DFT results

SrAg$_8$Zn$_4$ (I4/mmm)
functional: r²SCAN
unscreened free-carrier plasma energy ħω_p: 6.26 eV
lowest-energy plasmon: 7.59 eV
Q$_{LSP}$ (−ε′/ε″) at 633 nm: 1.7
solar absorptivity of the opaque material: 19 %
daylight transmission at 10 nm thickness: 33 %
hyperbolic window width: 0.00 eV

Mg$_3$VI$_8$ (R$\bar{3}$m)
functional: r2SCAN+U+rVV10
average volume per atom: 33.9 A^3/atom

Cs$_5$Au$_4$I (P4/mmm)
functional: r2SCAN shifted to the HSE06 gap
ordinary refractive index at 589 nm: 2.64
n (E ∥ c, λ = 589 nm): 2.60

TaNbWMn (P4mm)
functional: r²SCAN
magnitude of e²qQ/h at the Mn site: 16.5 MHz
maximum manganese nuclear quadrupole resonance (NQR) frequency: 4.95 MHz

HgCd3Br8 (R-3m)
functional: r2SCAN+rVV10
electric field gradient (EFG) V$_{zz}$ at cadmium nuclei: 0.80 ×10²¹ V/m²
quadrupole asymmetry parameter for cadmium: 0.51

Ag$_2$PdGeSe$_4$ (I$\bar{4}$)
functional: HSE
calculated band gap E$_g$: 0.00 eV

LaCrFeP$_2$ (I$\bar{4}$m2)
functional: r²SCAN
product of resistivity and electron mean free path along the least favourable axis: 45.2 ×10⁻¹⁶ Ω m²
current spin polarisation P: 15 %

Ta2FeSi2 (C2/m)
functional: HSE
largest magnitude of the magnetisation integrated over one Fe-centred atomic sphere: 1.73 μB

ZnMn$_3$(P$_2$O$_7$)$_2$ (P2$_1$/c)
functional: r2SCAN+U
single-crystal elastic constant C44: 47.3 GPa
single-crystal elastic constant C55: 43.7 GPa
single-crystal elastic constant C66: 45.8 GPa
single-crystal elastic constant C15: 9.9 GPa
single-crystal elastic constant C25: 14.7 GPa
single-crystal elastic constant C35: 16.8 GPa

MnRh$_3$In$_2$ (Cmmm)
functional: r²SCAN
μ_Mn: 4.04 μB

La$_2$MgPt$_4$Si$_3$ (P$\bar{4}$m2)
functional: r²SCAN
shear modulus G: 41.4 GPa
Young's modulus: 113 GPa
Poisson's coefficient ν: 0.36
density: 10.3 g cm⁻³
bulk modulus: 136 GPa
universal anisotropic index: 1.5

thiourea (CH$_4$N$_2$S) (Pmc2$_1$)
functional: r2SCAN+rVV10
effective electron mass in the a direction: 1.5 m_e
effective mass of electrons along the crystallographic c axis: 2.7 m_e
b-axis electron effective mass: 8.0 m_e